Relaxed structures from a DFT study of Sb on Si's site next to interstitial Si in Si (Fd-3m)

They can include metastable forms and reference structures, such as a clean host or a free molecule. Learned potentials proposed many of the starting structures, and made any amorphous part.

A periodic cell (SbSi256, net moment 1 μB), relaxed in r2SCAN:
257
Lattice="-10.8885 10.8885 10.8885 10.8885 -10.8885 10.8885 10.8885 10.8885 -10.8885" pbc="T T T"
Si 10.894 8.171 -8.168
Si 8.172 10.885 -8.169
Si 9.54 6.815 -6.806
Si 12.249 9.526 -6.805
Si 8.166 8.167 -5.451
Si 10.896 5.448 -5.446
Si 5.45 5.454 -5.442
Si 4.094 4.111 -4.058
Si 9.539 4.091 -4.082
Si 6.808 6.812 -4.083
Si 12.255 6.803 -4.087
Si 9.521 9.529 -4.095
Si 6.779 12.253 -4.112
Si 13.613 5.415 -2.751
Si 8.125 10.887 -2.769
Si 5.456 2.733 -2.706
Si 8.168 5.446 -2.722
Si 2.723 5.459 -2.706
Si 5.428 8.165 -2.735
Si 10.89 8.172 -2.736
Si 5.44 13.61 -2.726
Si 2.723 16.304 -2.698
Si 4.089 1.366 -1.357
Si 1.362 4.093 -1.352
Si 12.257 4.058 -1.385
Si 4.081 6.815 -1.351
Si 9.533 6.812 -1.371
Si 14.984 6.757 -1.404
Si 1.357 9.528 -1.358
Si 6.778 9.533 -1.388
Si 12.232 9.542 -1.37
Si 4.077 12.251 -1.363
Si 9.453 12.28 -1.445
Si 4.08 17.694 -1.361
Si 9.556 1.358 -1.335
Si 6.81 4.093 -1.35
Si 1.358 14.954 -1.345
Si 5.445 -0.002 0.001
Si 10.906 -0.004 0.016
Si 2.722 2.723 0
Si 8.165 2.715 0.002
Si 13.617 2.714 -0.004
Si -0.002 5.449 0.004
Si 5.44 5.446 0.005
Si 10.877 5.404 -0.035
Si 2.719 8.171 0.005
Si 8.129 8.158 -0.035
Si -0.005 10.881 0.009
Si 5.437 10.891 -0.004
Si 2.719 13.6 0.011
Si 0.001 16.332 0.001
Si 5.437 16.338 -0.001
Si 12.357 6.678 1.25
Si 9.41 9.655 1.23
Si 6.782 12.276 1.35
Si 4.081 -1.361 1.359
Si 9.529 -1.362 1.365
Si 1.365 1.356 1.359
Si 6.802 1.356 1.364
Si 12.261 1.357 1.366
Si 17.703 1.353 1.356
Si -1.351 4.072 1.36
Si 4.079 4.081 1.363
Si 9.527 4.066 1.363
Si 14.995 4.061 1.351
Si 1.359 6.808 1.364
Si 6.795 6.806 1.366
Si -1.368 9.523 1.366
Si 4.08 9.53 1.36
Si 1.357 12.243 1.367
Si -1.358 14.974 1.362
Si 4.074 14.978 1.36
Si 1.361 17.696 1.36
Si -1.355 20.416 1.358
Si 5.439 -2.719 2.722
Si 10.886 -2.721 2.724
Si 16.335 -2.721 2.719
Si 2.716 -0.009 2.72
Si 8.163 -0.004 2.724
Si 13.614 -0.004 2.722
Si 0.007 2.715 2.719
Si 5.418 2.696 2.721
Si 10.888 2.709 2.724
Si 16.346 2.708 2.72
Si -2.708 5.427 2.719
Si 2.719 5.443 2.721
Si 8.109 5.381 2.71
Si 13.645 5.4 2.734
Sb 10.856 8.146 2.731
Si -0.004 8.166 2.722
Si 5.436 8.167 2.722
Si -2.716 10.889 2.733
Si 2.72 10.884 2.722
Si 8.129 10.922 2.723
Si 0.001 13.612 2.723
Si 5.431 13.624 2.722
Si 2.718 16.337 2.722
Si -2.702 16.35 2.723
Si 4.082 -4.083 4.082
Si 9.524 -4.08 4.082
Si 14.974 -4.076 4.085
Si 6.801 -1.362 4.084
Si 12.246 -1.361 4.082
Si 17.694 -1.36 4.078
Si 4.067 1.345 4.086
Si -1.36 1.361 4.079
Si 9.523 1.354 4.087
Si 14.966 1.36 4.075
Si 6.767 4.043 4.087
Si -4.08 4.081 4.079
Si 1.36 4.082 4.081
Si 12.244 4.069 4.084
Si -1.362 6.805 4.078
Si 4.079 6.804 4.083
Si 1.358 9.526 4.079
Si 6.8 9.523 4.079
Si -4.076 9.55 4.107
Si 4.083 12.243 4.075
Si -1.358 12.255 4.088
Si -4.052 15.003 4.092
Si 1.363 14.971 4.081
Si 9.378 6.639 4.203
Si 5.444 -5.444 5.442
Si 10.885 -5.433 5.448
Si 2.723 -2.722 5.444
Si 8.165 -2.721 5.442
Si 13.604 -2.722 5.442
Si -0.001 0.002 5.44
Si 5.438 -0.005 5.447
Si 10.885 -0.004 5.448
Si 16.318 -0.002 5.428
Si -2.724 2.722 5.437
Si 2.718 2.722 5.442
Si 8.157 2.708 5.449
Si 13.61 2.716 5.447
Si -5.442 5.441 5.442
Si 5.439 5.442 5.443
Si -0.001 5.451 5.434
Si -2.714 8.17 5.445
Si 2.721 8.171 5.438
Si 0 10.885 5.441
Si 5.446 10.888 5.442
Si 2.723 13.599 5.432
Si 10.89 5.393 5.486
Si 13.639 8.124 5.508
Si 8.137 8.165 5.472
Si -5.357 10.939 5.532
Si -2.707 13.621 5.455
Si 9.529 -6.802 6.805
Si 6.809 -4.083 6.801
Si 12.249 -4.079 6.81
Si 4.081 -1.365 6.809
Si 9.521 -1.363 6.811
Si 14.961 -1.359 6.797
Si 1.354 1.366 6.802
Si 6.797 1.352 6.811
Si 12.245 1.357 6.808
Si 9.517 4.05 6.831
Si -1.367 4.097 6.789
Si 4.078 4.084 6.803
Si 14.97 4.082 6.804
Si -4.084 6.812 6.802
Si 1.359 6.814 6.794
Si 6.785 6.801 6.826
Si 12.247 6.764 6.841
Si -6.773 9.542 6.817
Si -1.354 9.528 6.81
Si 4.083 9.527 6.802
Si 9.558 9.519 6.786
Si 1.364 12.241 6.797
Si 6.814 12.245 6.798
Si 4.087 14.952 6.785
Si -4.005 12.271 6.885
Si -0.011 2.74 8.143
Si 2.719 5.459 8.15
Si 8.184 10.882 8.149
Si 10.891 -8.151 8.177
Si 8.166 -5.444 8.166
Si 5.445 -2.731 8.162
Si 10.886 -2.722 8.17
Si 2.715 0.001 8.16
Si 8.155 -0.009 8.177
Si 13.607 -0.002 8.167
Si 5.442 2.726 8.164
Si 10.884 2.701 8.186
Si 8.165 5.441 8.172
Si -2.726 5.45 8.16
Si -5.435 8.169 8.179
Si 0.004 8.168 8.166
Si 5.432 8.169 8.176
Si 10.896 8.157 8.169
Si -8.153 10.888 8.17
Si -2.677 10.883 8.212
Si 2.724 10.887 8.163
Si 0.002 13.595 8.156
Si 5.451 13.605 8.16
Si 6.811 -6.813 9.524
Si 9.524 -4.081 9.53
Si 6.791 -1.369 9.542
Si 9.52 1.347 9.541
Si 4.073 1.369 9.519
Si -4.095 4.095 9.52
Si 1.352 4.109 9.501
Si 6.802 4.082 9.532
Si -1.364 6.811 9.522
Si 4.075 6.807 9.53
Si 9.527 6.805 9.529
Si -9.522 9.528 9.523
Si -4.073 9.527 9.539
Si 1.365 9.527 9.528
Si 6.816 9.526 9.518
Si 4.089 12.244 9.521
Si 2.74 -2.741 10.82
Si -0.054 0.079 10.787
Si 2.74 2.779 10.85
Si 8.172 -8.172 10.884
Si 5.455 -5.453 10.883
Si 8.16 -2.73 10.897
Si 5.444 0.034 10.888
Si -2.737 2.737 10.874
Si 8.166 2.724 10.894
Si -0.003 5.455 10.882
Si 5.449 5.455 10.886
Si -8.167 8.166 10.886
Si -2.719 8.166 10.895
Si 2.72 8.168 10.891
Si 8.17 8.168 10.888
Si -10.883 10.887 10.884
Si 5.453 10.886 10.881
Si 1.252 1.514 12.121
Si 4.131 -1.423 12.18
Si -1.382 4.108 12.237
Si 4.088 4.106 12.25
Si -4.092 6.812 12.249
Si 1.357 6.811 12.249
Si 4.088 9.527 12.245
Si 6.819 -4.108 12.257
Si 6.812 1.367 12.264
Si 6.811 6.81 12.25
Si 1.943 -0.561 12.768
Si 5.462 -2.72 13.631
Si -0.024 2.774 13.615
Si 5.489 2.782 13.6
Si -2.735 5.457 13.607
Si 2.723 5.458 13.61
Si 3.669 -0.562 14.465
Si 4.086 -4.088 14.974
Si -1.36 1.377 14.956
Si -4.084 4.087 14.968
Si 1.362 4.107 14.974
Si 1.494 -1.279 15.11
Si 4.237 1.539 15.115
Si 0.014 0.06 16.342
Si -2.721 2.728 16.329
Si 2.713 2.778 16.369
Si 1.377 1.387 17.718
Si -1.355 1.358 20.411

A periodic cell (SbSi256, net moment 1 μB), relaxed in r2SCAN:
257
Lattice="-10.8885 10.8885 10.8885 10.8885 -10.8885 10.8885 10.8885 10.8885 -10.8885" pbc="T T T"
Si 9.534 9.529 -9.529
Si 10.902 8.177 -8.168
Si 8.17 10.888 -8.168
Si 9.55 6.825 -6.802
Si 14.97 6.804 -6.804
Si 6.806 9.53 -6.807
Si 6.81 14.962 -6.807
Si 10.897 5.447 -5.445
Si 16.331 5.443 -5.443
Si 5.446 5.465 -5.442
Si 8.168 8.17 -5.448
Si 13.611 8.163 -5.441
Si 8.167 13.605 -5.446
Si 5.447 16.316 -5.441
Si 9.539 4.091 -4.078
Si 6.812 6.813 -4.076
Si 12.253 6.801 -4.082
Si 4.081 9.53 -4.082
Si 9.524 9.527 -4.087
Si 6.786 12.248 -4.102
Si 4.081 14.962 -4.078
Si 4.102 4.138 -4.029
Si 8.134 10.884 -2.754
Si 5.452 2.726 -2.701
Si 8.17 5.446 -2.718
Si 13.611 5.415 -2.745
Si 2.717 5.477 -2.687
Si 5.44 8.17 -2.72
Si 10.887 8.165 -2.729
Si 2.72 10.888 -2.718
Si 5.442 13.605 -2.721
Si 2.721 16.305 -2.702
Si 4.087 1.362 -1.351
Si 20.409 1.355 -1.355
Si 1.36 4.087 -1.351
Si 12.252 4.076 -1.365
Si 17.693 4.073 -1.363
Si 9.53 6.807 -1.358
Si 14.966 6.762 -1.389
Si 1.359 9.529 -1.355
Si 6.801 9.527 -1.364
Si 12.228 9.538 -1.364
Si 4.082 12.246 -1.358
Si 9.469 12.263 -1.419
Si 6.797 14.976 -1.363
Si 4.078 17.681 -1.353
Si 9.558 1.362 -1.33
Si 6.811 4.091 -1.349
Si 4.086 6.824 -1.339
Si 1.362 14.953 -1.347
Si 10.826 10.925 -0.062
Si 5.447 -0.005 0.005
Si 10.907 -0.003 0.018
Si 2.722 2.722 0.005
Si 8.167 2.717 0.006
Si 13.613 2.716 -0.002
Si 19.053 2.717 0.002
Si -0.003 5.445 0.006
Si 5.443 5.446 0.009
Si 10.885 5.429 -0.002
Si 16.333 5.429 -0.009
Si 13.583 8.126 -0.039
Si 2.72 8.176 0.013
Si 8.159 8.165 -0.001
Si -0.004 10.887 0.005
Si 5.444 10.887 0.001
Si 2.722 13.598 0.011
Si 8.156 13.616 -0.009
Si 0.006 16.334 -0.002
Si 5.439 16.329 0.004
Si 9.523 9.538 1.34
Si 9.527 -1.36 1.364
Si 14.974 -1.359 1.358
Si 1.367 1.352 1.361
Si 6.803 1.358 1.365
Si 12.258 1.361 1.37
Si 17.694 1.357 1.362
Si -1.348 4.065 1.363
Si 4.082 4.081 1.364
Si 9.523 4.076 1.364
Si 14.976 4.075 1.356
Si 1.36 6.805 1.365
Si 6.805 6.8 1.365
Si 12.246 6.778 1.358
Si 4.086 9.529 1.367
Si 1.361 12.24 1.368
Si 6.804 12.252 1.357
Si -1.352 14.975 1.36
Si 4.082 14.967 1.364
Si 1.365 17.694 1.361
Si 5.44 -2.722 2.724
Si 10.885 -2.719 2.725
Si 16.337 -2.715 2.718
Si 2.725 -0.006 2.723
Si 8.163 -0.003 2.726
Si 13.612 -0.002 2.724
Si 0.01 2.71 2.722
Si 5.433 2.71 2.725
Si 10.885 2.716 2.725
Si 16.333 2.717 2.721
Si -2.703 5.417 2.722
Si 2.721 5.443 2.723
Si 8.142 5.415 2.723
Si 13.606 5.42 2.719
Si 10.847 8.127 2.695
Si -0.002 8.165 2.723
Si 5.446 8.163 2.723
Si -2.713 10.887 2.733
Si 2.722 10.882 2.725
Si 8.163 10.882 2.711
Si 0.004 13.611 2.722
Si 5.444 13.609 2.721
Si 2.723 16.331 2.722
Si -2.687 16.366 2.718
Si 9.506 -4.065 4.081
Si 14.973 -4.066 4.085
Si 1.367 -1.359 4.087
Si 6.795 -1.357 4.085
Si 12.245 -1.359 4.086
Si -1.358 1.358 4.083
Si 4.076 1.355 4.086
Si 9.523 1.357 4.086
Si 14.967 1.36 4.079
Si 1.364 4.078 4.082
Si 6.789 4.064 4.084
Si 12.243 4.074 4.088
Si -1.354 6.793 4.079
Si 4.084 6.803 4.082
Si 9.498 6.762 4.078
Si 14.97 6.77 4.083
Si 12.16 9.441 4.129
Si -4.061 9.509 4.086
Si 1.361 9.524 4.083
Si 6.81 9.523 4.079
Si 4.085 12.243 4.076
Si -1.351 12.25 4.088
Si 9.516 12.254 4.071
Si -4.029 15.027 4.103
Si 1.364 14.97 4.083
Si 6.802 14.973 4.082
Si 8.152 -2.714 5.448
Si 13.606 -2.715 5.449
Si 0 -0.002 5.445
Si 5.435 -0.002 5.449
Si 10.882 -0.001 5.45
Si 16.321 -0.001 5.433
Si 2.721 2.72 5.445
Si 8.159 2.713 5.448
Si 13.609 2.717 5.445
Si 0.004 5.441 5.439
Si 5.444 5.442 5.443
Si 10.877 5.429 5.445
Si -2.704 8.151 5.449
Si 2.723 8.166 5.441
Si 8.17 8.156 5.434
Si 0.005 10.884 5.447
Si 5.449 10.887 5.435
Si 2.724 13.598 5.433
Si 10.859 -5.408 5.456
Si 13.613 8.123 5.471
Si -2.701 13.614 5.453
Si -5.292 10.832 5.597
Si 9.519 -6.801 6.807
Si 6.8 -4.082 6.808
Si 12.247 -4.072 6.813
Si 4.079 -1.365 6.811
Si 9.518 -1.361 6.812
Si 1.356 1.364 6.805
Si 6.798 1.355 6.809
Si 12.25 1.357 6.806
Si -1.363 4.088 6.798
Si 4.082 4.084 6.802
Si 9.524 4.072 6.805
Si -4.085 6.801 6.804
Si 1.362 6.807 6.798
Si 6.807 6.806 6.801
Si 12.241 6.756 6.833
Si -6.804 9.51 6.828
Si -1.352 9.523 6.811
Si 4.085 9.532 6.795
Si 9.54 9.517 6.791
Si 1.365 12.247 6.804
Si 6.809 12.243 6.799
Si 4.084 14.953 6.79
Si -3.997 12.269 6.892
Si 10.869 -8.156 8.186
Si 8.16 -5.444 8.17
Si 5.433 -2.732 8.172
Si 10.884 -2.717 8.174
Si 2.709 -0.006 8.164
Si 8.153 -0.006 8.178
Si -0.009 2.728 8.156
Si 5.441 2.724 8.164
Si 10.891 2.717 8.165
Si -2.724 5.443 8.165
Si 8.169 5.445 8.161
Si 2.721 5.45 8.156
Si -5.44 8.152 8.185
Si 0.006 8.163 8.168
Si 5.447 8.175 8.153
Si 10.894 8.156 8.162
Si -8.156 10.887 8.177
Si -2.671 10.878 8.218
Si 2.725 10.886 8.163
Si 8.176 10.882 8.154
Si 0.006 13.605 8.168
Si 5.448 13.602 8.16
Si 9.525 -4.083 9.529
Si 6.789 -1.372 9.542
Si 4.07 1.366 9.517
Si 9.534 1.355 9.52
Si 1.354 4.098 9.513
Si 6.806 4.087 9.52
Si -1.364 6.806 9.525
Si 4.081 6.823 9.507
Si 9.529 6.805 9.526
Si -4.078 9.523 9.537
Si 1.364 9.528 9.527
Si 6.811 9.527 9.52
Si 12.249 9.521 9.524
Si 4.086 12.246 9.524
Si 8.161 -2.732 10.895
Si 5.436 0.028 10.887
Si 8.187 2.732 10.87
Si 2.73 2.751 10.866
Si -0.003 5.448 10.886
Si 5.456 5.48 10.859
Si -8.165 8.164 10.887
Si -2.721 8.162 10.895
Si 2.725 8.17 10.886
Si 8.173 8.171 10.885
Si -10.884 10.887 10.885
Si 5.449 10.887 10.883
Si 6.832 -4.131 12.243
Si 4.125 -1.447 12.163
Si 9.523 -1.367 12.25
Si 6.844 1.357 12.226
Si 1.277 1.455 12.167
Si -1.376 4.098 12.243
Si 4.073 4.145 12.205
Si 1.356 6.814 12.244
Si 6.813 6.816 12.248
Si -4.091 6.807 12.251
Si -6.806 9.524 12.25
Si 1.862 -0.686 12.75
Si 5.591 2.895 13.472
Si 5.469 -2.764 13.615
Si -0.024 2.751 13.619
Si -2.734 5.451 13.61
Si 2.723 5.468 13.613
Si 3.597 -0.891 14.494
Sb 4.145 1.498 15.033
Si 1.316 4.145 14.962
Si -0.004 0.029 16.327
Si -2.725 2.724 16.33
Si 2.584 2.893 16.478
Si 1.338 1.357 17.733

A periodic cell (SbSi256, net moment 1 μB), relaxed in HSE06:
257
Lattice="-10.8781 10.8781 10.8781 10.8781 -10.8781 10.8781 10.8781 10.8781 -10.8781" pbc="T T T"
Si 9.525 9.52 -9.521
Si 10.883 8.164 -8.159
Si 8.165 10.875 -8.16
Si 9.53 6.809 -6.799
Si 5.445 5.449 -5.436
Si 10.887 5.446 -5.439
Si 8.159 8.16 -5.444
Si 4.09 4.107 -4.055
Si 9.532 4.09 -4.076
Si 6.802 6.806 -4.078
Si 12.245 6.798 -4.081
Si 9.514 9.521 -4.089
Si 6.772 12.242 -4.108
Si 4.078 14.958 -4.08
Si 8.116 10.877 -2.767
Si 5.451 2.733 -2.701
Si 8.161 5.443 -2.718
Si 13.601 5.411 -2.748
Si 2.721 5.454 -2.703
Si 5.423 8.158 -2.73
Si 10.882 8.168 -2.73
Si 2.716 10.877 -2.718
Si 5.435 13.598 -2.723
Si 2.721 16.29 -2.694
Si 4.086 1.366 -1.355
Si 1.361 4.09 -1.35
Si 12.246 4.056 -1.381
Si 9.525 6.808 -1.368
Si 14.968 6.752 -1.401
Si 1.356 9.52 -1.356
Si 6.773 9.524 -1.384
Si 4.074 12.241 -1.361
Si 9.441 12.272 -1.446
Si 9.549 1.358 -1.33
Si 6.804 4.091 -1.346
Si 4.077 6.809 -1.349
Si 1.357 14.94 -1.342
Si 5.44 -0.001 0.002
Si 10.897 -0.003 0.018
Si 2.72 2.721 0.001
Si 8.158 2.713 0.003
Si 13.604 2.713 -0.002
Si -0.002 5.444 0.005
Si 5.436 5.443 0.007
Si 10.868 5.402 -0.033
Si 2.716 8.164 0.005
Si 8.124 8.153 -0.032
Si -0.004 10.871 0.011
Si 5.433 10.882 -0.003
Si 2.717 13.588 0.012
Si 0.002 16.318 0.002
Si 9.409 9.646 1.234
Si 12.344 6.678 1.254
Si 6.777 12.264 1.35
Si 4.078 -1.36 1.359
Si 9.52 -1.36 1.365
Si 1.365 1.355 1.359
Si 6.796 1.356 1.364
Si 12.25 1.357 1.367
Si 17.687 1.353 1.357
Si -1.347 4.067 1.359
Si 4.076 4.078 1.363
Si 9.519 4.064 1.364
Si 14.981 4.059 1.352
Si 1.358 6.802 1.363
Si 6.789 6.802 1.366
Si -1.366 9.515 1.366
Si 4.076 9.522 1.359
Si 1.356 12.232 1.367
Si -1.357 14.961 1.362
Si 4.071 14.965 1.359
Si 1.36 17.68 1.36
Si 5.435 -2.715 2.72
Si 10.876 -2.718 2.723
Si 16.32 -2.717 2.718
Si 2.714 -0.01 2.719
Si 8.156 -0.003 2.722
Si 13.601 -0.004 2.72
Si 0.008 2.712 2.718
Si 5.412 2.693 2.72
Si 10.878 2.707 2.723
Si 16.33 2.708 2.719
Si -2.702 5.42 2.717
Si 2.717 5.439 2.72
Si 8.099 5.374 2.708
Si 13.632 5.398 2.733
Sb 10.837 8.13 2.733
Si -0.003 8.159 2.72
Si 5.431 8.16 2.721
Si -2.714 10.879 2.731
Si 2.718 10.874 2.72
Si 8.123 10.912 2.723
Si 0.001 13.6 2.722
Si 5.427 13.611 2.721
Si -2.7 16.335 2.722
Si 2.716 16.322 2.72
Si 4.079 -4.078 4.079
Si 9.515 -4.076 4.079
Si 14.961 -4.072 4.082
Si 1.359 -1.361 4.081
Si 6.795 -1.36 4.082
Si 12.235 -1.359 4.08
Si 17.677 -1.358 4.076
Si 4.063 1.344 4.084
Si -1.359 1.361 4.077
Si 9.514 1.353 4.084
Si 14.952 1.36 4.072
Si 6.759 4.038 4.085
Si -4.077 4.079 4.076
Si 1.359 4.079 4.078
Si 12.233 4.067 4.082
Si -1.361 6.8 4.075
Si 4.075 6.798 4.08
Si -4.077 9.545 4.104
Si 1.357 9.518 4.077
Si 6.794 9.515 4.077
Si -1.356 12.244 4.085
Si 4.08 12.232 4.072
Si -4.05 14.988 4.089
Si 1.362 14.958 4.079
Si 9.366 6.63 4.202
Si 5.44 -5.437 5.438
Si 10.876 -5.429 5.443
Si 2.721 -2.718 5.44
Si 8.158 -2.718 5.438
Si 13.592 -2.719 5.438
Si -0.001 0.003 5.437
Si 5.433 -0.005 5.443
Si 10.875 -0.003 5.444
Si 16.302 -0.002 5.423
Si -2.722 2.721 5.433
Si 2.716 2.72 5.438
Si 8.15 2.706 5.445
Si 13.597 2.715 5.443
Si -5.438 5.439 5.437
Si -0.001 5.447 5.429
Si 5.434 5.438 5.439
Si -2.714 8.165 5.439
Si 2.719 8.165 5.435
Si 0.001 10.876 5.438
Si 5.441 10.879 5.438
Si 2.721 13.587 5.427
Si 10.881 5.388 5.484
Si 13.624 8.121 5.5
Si 8.128 8.158 5.469
Si -5.342 10.939 5.535
Si -2.703 13.611 5.451
Si 9.521 -6.794 6.8
Si 6.802 -4.078 6.797
Si 12.238 -4.075 6.804
Si 4.077 -1.363 6.804
Si 9.513 -1.361 6.805
Si 14.948 -1.357 6.792
Si 1.353 1.366 6.797
Si 6.792 1.351 6.806
Si 12.234 1.356 6.803
Si 9.508 4.046 6.826
Si -1.365 4.095 6.784
Si 4.075 4.081 6.798
Si -4.081 6.808 6.796
Si 1.359 6.808 6.789
Si 6.778 6.795 6.822
Si 12.238 6.758 6.835
Si -6.767 9.539 6.803
Si -1.353 9.519 6.804
Si 4.08 9.519 6.797
Si 9.547 9.511 6.782
Si 1.363 12.23 6.792
Si 6.807 12.234 6.793
Si 4.084 14.938 6.779
Si -3.993 12.266 6.887
Si -0.011 2.739 8.137
Si 2.716 5.454 8.144
Si 8.175 10.872 8.144
Si 10.88 -8.143 8.17
Si 8.159 -5.438 8.159
Si 5.439 -2.728 8.157
Si 10.877 -2.718 8.163
Si 2.713 0.003 8.153
Si 8.148 -0.009 8.17
Si 5.437 2.724 8.158
Si 10.875 2.699 8.18
Si -2.724 5.447 8.153
Si 8.157 5.436 8.166
Si 10.887 8.15 8.163
Si -5.432 8.165 8.169
Si 0.005 8.161 8.159
Si 5.427 8.161 8.17
Si -8.145 10.879 8.162
Si -2.671 10.873 8.208
Si 2.722 10.877 8.157
Si 0.003 13.584 8.15
Si 5.446 13.592 8.153
Si 6.805 -6.806 9.516
Si 9.516 -4.076 9.521
Si 6.785 -1.367 9.533
Si 1.344 -1.34 9.516
Si 9.511 1.346 9.533
Si 4.069 1.369 9.511
Si -4.091 4.093 9.512
Si 1.351 4.105 9.494
Si 6.796 4.079 9.524
Si -6.801 6.801 9.518
Si -1.363 6.806 9.515
Si 4.071 6.801 9.523
Si 9.518 6.8 9.521
Si -9.512 9.52 9.515
Si -4.071 9.519 9.529
Si 1.364 9.519 9.52
Si 6.809 9.518 9.511
Si 4.086 12.234 9.514
Si 2.739 -2.734 10.814
Si -0.057 0.087 10.774
Si 2.736 2.775 10.842
Si 8.165 -8.164 10.874
Si 5.451 -5.448 10.873
Si 8.154 -2.727 10.887
Si 5.441 0.036 10.878
Si -2.734 2.736 10.865
Si 8.159 2.722 10.884
Si -5.447 5.446 10.878
Si -0.003 5.45 10.873
Si 5.444 5.45 10.878
Si -8.158 8.159 10.877
Si -2.717 8.159 10.885
Si 2.718 8.161 10.882
Si 8.162 8.161 10.879
Si -10.872 10.878 10.874
Si 5.447 10.877 10.873
Si 1.256 1.506 12.115
Si 6.818 -4.107 12.245
Si 4.136 -1.422 12.169
Si -1.379 4.103 12.227
Si 4.084 4.101 12.24
Si -4.087 6.807 12.238
Si 1.356 6.805 12.238
Si 6.805 6.804 12.24
Si 4.085 9.519 12.235
Si 6.807 1.367 12.254
Si 1.933 -0.581 12.749
Si 5.465 -2.722 13.615
Si -0.022 2.77 13.603
Si 5.482 2.776 13.59
Si -2.731 5.452 13.595
Si 2.721 5.453 13.598
Si 3.667 -0.585 14.46
Si -1.36 1.378 14.943
Si 4.083 -4.078 14.958
Si -4.081 4.085 14.955
Si 1.362 4.102 14.961
Si 1.478 -1.281 15.093
Si 4.23 1.524 15.098
Si 0.01 0.061 16.33
Si -2.718 2.727 16.315
Si 2.713 2.771 16.352
Si 1.377 1.386 17.702
Si -1.353 1.357 20.392
